Calculated properties

[DFT-r2SCAN] scandium titanium nickel silicide ScTiNiSi2 (C2/m): orbital-resolved DOS at EF for Sc 3d (eV⁻¹ per Sc atom) = 0.44, orbital-resolved DOS at EF for Ti 3d (eV⁻¹ per Ti atom) = 0.90, orbital-resolved DOS at EF for Ni 3d (eV⁻¹ per Ni atom) = 0.43, orbital-resolved DOS at EF for Si 3p (eV⁻¹ per Si atom) = 0.18
[DFT-r2SCAN] lanthanum iridium gallium silicide LaIr2GaSi (I4mm): orbital-resolved DOS at EF for La 5d (eV⁻¹ per La atom) = 0.77, orbital-resolved DOS at EF for La 4f (eV⁻¹ per La atom) = 0.081, orbital-resolved DOS at EF for Ir 5d (eV⁻¹ per Ir atom) = 0.29, orbital-resolved DOS at EF for Ga 4s (eV⁻¹ per Ga atom) = 0.031, orbital-resolved DOS at EF for Ga 4p (eV⁻¹ per Ga atom) = 0.29, orbital-resolved DOS at EF for Si 3p (eV⁻¹ per Si atom) = 0.22
[r²SCAN+rVV10] silver indium tin telluride Ag2InSnTe4 (I-42m): orbital-resolved DOS at EF for Te 5p (eV⁻¹ per Te atom) = 0.44
[DFT-r2SCAN] Lu5Pt3 (P63/mcm): orbital-resolved DOS at EF for Lu 5d (eV⁻¹ per Lu atom) = 0.87, orbital-resolved DOS at EF for Lu 4f (eV⁻¹ per Lu atom) = 0.003, orbital-resolved DOS at EF for Pt 5d (eV⁻¹ per Pt atom) = 0.14
[DFT-r2SCAN] sodium magnesium iridium oxide Na2MgIrO4 (P2/m): orbital-resolved DOS at EF for Ir 5d (eV⁻¹ per Ir atom) = 1.32, orbital-resolved DOS at EF for O 2p (eV⁻¹ per O atom) = 0.23
[DFT-r2SCAN] BaCa2Ga4 intermetallic (Immm): orbital-resolved DOS at EF for Ba 5d (eV⁻¹ per Ba atom) = 0.56, orbital-resolved DOS at EF for Ca 3d (eV⁻¹ per Ca atom) = 0.43, orbital-resolved DOS at EF for Ga 4s (eV⁻¹ per Ga atom) = 0.010, orbital-resolved DOS at EF for Ga 4p (eV⁻¹ per Ga atom) = 0.65
[DFT-r2SCAN] iridium zinc boride Ir3ZnB2 (Pmma): orbital-resolved DOS at EF for Ir 5d (eV⁻¹ per Ir atom) = 0.42, orbital-resolved DOS at EF for Zn 3d (eV⁻¹ per Zn atom) = 0.014, orbital-resolved DOS at EF for B 2p (eV⁻¹ per B atom) = 0.092
[DFT-r2SCAN] barium magnesium germanide BaMg5Ge2 (Immm): orbital-resolved DOS at EF for Ba 5d (eV⁻¹ per Ba atom) = 0.43, orbital-resolved DOS at EF for Ge 4s (eV⁻¹ per Ge atom) = 0.026, orbital-resolved DOS at EF for Ge 4p (eV⁻¹ per Ge atom) = 0.25
[DFT-r2SCAN] strontium bismuth fluoride Sr2BiF2 (I4/mmm): orbital-resolved DOS at EF for Sr 4d (eV⁻¹ per Sr atom) = 0.067, orbital-resolved DOS at EF for Bi 6s (eV⁻¹ per Bi atom) = 0.013, orbital-resolved DOS at EF for Bi 6p (eV⁻¹ per Bi atom) = 0.52, orbital-resolved DOS at EF for F 2p (eV⁻¹ per F atom) = 0.002
[DFT-r2SCAN] SrPd4Zn6 intermetallic (P-6m2): orbital-resolved DOS at EF for Sr 4d (eV⁻¹ per Sr atom) = 0.68, orbital-resolved DOS at EF for Pd 4d (eV⁻¹ per Pd atom) = 0.19, orbital-resolved DOS at EF for Zn 3d (eV⁻¹ per Zn atom) = 0.009
[DFT-r2SCAN] MgZrAu4 (C2/m): orbital-resolved DOS at EF for Zr 4d (eV⁻¹ per Zr atom) = 0.81, orbital-resolved DOS at EF for Au 5d (eV⁻¹ per Au atom) = 0.049
[DFT-r2SCAN] La2RhAl3 intermetallic (P63/mmc): orbital-resolved DOS at EF for La 5d (eV⁻¹ per La atom) = 0.96, orbital-resolved DOS at EF for La 4f (eV⁻¹ per La atom) = 0.11, orbital-resolved DOS at EF for Rh 4d (eV⁻¹ per Rh atom) = 0.75, orbital-resolved DOS at EF for Al 3p (eV⁻¹ per Al atom) = 0.26
[DFT-r2SCAN] CaAl2 (P63/mmc): orbital-resolved DOS at EF for Ca 3d (eV⁻¹ per Ca atom) = 0.17, orbital-resolved DOS at EF for Al 3p (eV⁻¹ per Al atom) = 0.096
[DFT-r2SCAN] SrLa3Ir (Imma): orbital-resolved DOS at EF for Sr 4d (eV⁻¹ per Sr atom) = 0.81, orbital-resolved DOS at EF for La 5d (eV⁻¹ per La atom) = 1.26, orbital-resolved DOS at EF for La 4f (eV⁻¹ per La atom) = 0.11, orbital-resolved DOS at EF for Ir 5d (eV⁻¹ per Ir atom) = 0.13
[DFT-r2SCAN] yttrium nickel telluride Y6Ni2Te (Immm): orbital-resolved DOS at EF for Y 4d (eV⁻¹ per Y atom) = 0.86, orbital-resolved DOS at EF for Ni 3d (eV⁻¹ per Ni atom) = 0.28, orbital-resolved DOS at EF for Te 5s (eV⁻¹ per Te atom) = 0.023, orbital-resolved DOS at EF for Te 5p (eV⁻¹ per Te atom) = 0.12
[DFT-r2SCAN] Hf3FeRu2 intermetallic (P4/mmm): orbital-resolved DOS at EF for Hf 5d (eV⁻¹ per Hf atom) = 0.19, orbital-resolved DOS at EF for Fe 3d (eV⁻¹ per Fe atom) = 0.27, orbital-resolved DOS at EF for Ru 4d (eV⁻¹ per Ru atom) = 0.13